Simulation summary

Li$_{3}$FeN$_{2}$ [Ibam]
functional: HSE06 hybrid DFT
calculated smallest direct band-gap energy E$_{g}$,dir: 3.40 eV

Sc10ZrO2N10 [C2/m]
functional: HSE06 hybrid DFT
calculated smallest direct band-gap energy E$_{g}$,dir: 1.41 eV